First-principles data

Compound, Case, Method, Remark, "q(EF = E_VBM), a-InGaZn4O7 [e]", Thermodynamically stable charge state for EF at the a-InGaZn4O7 CBM [e]
Zn on Al's site near the interface of amorphous Al2O3 on amorphous InGaZn4O7, "0.9 Å into the amorphous Al2O3 from interface 1, at a site bonded to 4 O", r2SCAN, one site in one model; shallow levels aren't counted, 0.00, -1
V_Zn in the near-interface region of an amorphous HfO2/amorphous InGaZn4O7 heterostructure, 2.2 Å from interface 1 on the amorphous InGaZn4O7 side, r2SCAN, one site in one model; shallow levels aren't counted; the defect moves or rebonds away from this site; includes a wider rearrangement of the stack, 1, -2